Task: estimate the HSE06-D3(BJ)//r²SCAN+rVV10 result for the reaction Hf(NH2)* + F* + NH3(g) → Hf(NH2)2* + HF(g) at a top Hf atom (originally bonded to already come out onto the surface, 6.3 Å from its site, and has 6 F) on F-terminated m-HfO<sub>2</sub>(-111) (18.3 F nm⁻²) (in a rebuilt form of the surface, 1.31 nm² cell) (remark: not checked against measurements; the surface has many rebuilt forms, and lower ones may exist; the surface is metastable, as it has a lower form).
Answer: ΔE of ligand uptake 0.71 eV

Q: What does rev-vdW-DF2//r²SCAN+rVV10 give for the reaction Al(CH3)2* + F* + CH4(g) → Al(CH3)3* + HF(g) at a top Al atom (originally bonded to 2 O and 2 F) on a-Al<sub>2</sub>O<sub>3</sub> with 7.2 F/nm² (1.11 nm² cell) (remark: not checked against measurements; a state may be metastable; one patch of a glass that a learned potential made; the surface is metastable, as it has a lower form)?
A: The ΔE of ligand uptake is 3.23 eV.

Q: What does RPBE//r²SCAN+rVV10 give for the reaction AlBr* + F* + SiBr4(g) → AlBr2* + SiFBr3(g) at a top Al atom (originally bonded to 5 F) on amorphous form of AlF<sub>3</sub> (1.39 nm² cell) (remark: not checked against measurements; one site of one small amorphous model)?
A: The ΔE of ligand uptake is 0.09 eV.